Within hybrid DFT (HSE06), a Si dangling bond (backed by three O) near the interface of SiO2 on the polar faces of 4H-SiC (4.6 Å into the amorphous SiO2 from interface 1, the Si face, (0001), of 4H-SiC against SiO2, total charge 0, reaction: Si• + H2 → Si-H + H) (remark: one path at one site in one model; this method missed its lab check) is found to have a formation energy of the initial state from the neutral dangling bond and gas-phase H2 of 0.04 eV, an apparent reaction barrier measured from the isolated neutral dangling bond and gaseous H2 of 0.50 eV, a final-state energy relative to the isolated neutral dangling bond and gas-phase H2 of 0.33 eV and a ΔE(∞), reactants and products each at infinite separation of 0.29 eV.